Cl substituting for O (site 3 of 3) in La2ZnTiO6 in P21/c (1 in 24) was studied in DFT (PBEsol), where its substitution energy E_sub equals 4.10 eV.
Within DFT (r2SCAN), I substituting for Br in Fr2LuAgBr6 in I4/mmm (1 in 18) is found to have a substitution energy E_sub of 0.65 eV.
Within WC, the In_Sn defect in TlHSnF₆ in P1 (substitution level 1/4) (remark: doubtful: it includes the strain energy of another functional's geometry) is found to have a substitution energy E_sub of 1.55 eV.
Within DFT (r2SCAN), the Lu_La defect in LaCo₄B₄ in P4₂/n (substitution level 1/4) is found to have a substitution energy E_sub of -0.68 eV.